First-principles data

| formula | space group | system | theory | remark | result |
|---|---|---|---|---|---|
| Ti3Ru | Cmcm, no. 63 | - | mBEEF | - | average DOS within approximately ±0.2 eV of the Fermi level 0.906 states/eV per atom |
| Ca3In2O6 | I4/mmm, no. 139 | - | r²SCAN | - | average volume per atom 14.5 Å³/atom |
| TiTaAl2 | Cmmm | - | PET-OMAD-S (machine-learned potential) | - | G_H 67.43 GPa; polycrystalline Young's modulus (Hill) 172.6 GPa; Poisson's ratio ν_H in the Hill approximation 0.280; longitudinal sound velocity v_l (polycrystalline) 5.487 km s⁻¹; polycrystalline shear wave velocity 3.033 km s⁻¹; Debye characteristic temperature from elastic data 399.2 K |
| WPd4 | R-3m, no. 166 | - | r²SCAN | - | average volume per atom 15.1 Å³/atom |
| La2Ru4ZnSi3 | P-4m2, no. 115 | - | r²SCAN | - | average DOS within approximately ±0.2 eV of the Fermi level 0.421 states/eV per atom |
| In2TiAlSb2P2 | P1 | - | r²SCAN | - | computed bandgap energy 0.00 eV |
| GaInNAs | Pmn21, no. 31 | -3% equibiaxial strain in (001), other strain components zero | r²SCAN | - | lowest q = 0 optical phonon frequency ν_opt (minus sign if imaginary) 68.90 cm^-1 |
| Cd2GeSiSb4 | I-4, no. 82 | at 3 GPa | PBEsol | - | average volume per atom 28.8 Å³/atom |
| Ti2CSi | Imm2, no. 44 | - | PBEsol | without LO-TO splitting | highest phonon wavenumber at q = 0 (without LO–TO splitting) 637 cm^-1 |
| TiSnPtS6 | R3, no. 146 | (0001) plane strained biaxially by -1.2% | r²SCAN+D3(BJ) | - | E_strain 2.884 meV/atom; mean in-plane stress σ_∥ (positive = tensile) -1.868 GPa |
| Rh3Cu6InSn2 | C2/m, no. 12 | under +4.5% shear between [010] and [100] | HISS | - | computed bandgap energy 0.00 eV |
| NiPt3 | R-3m | - | optB86b-vdW | doubtful | magnetic moment 0.22 Bohr magnetons per atom |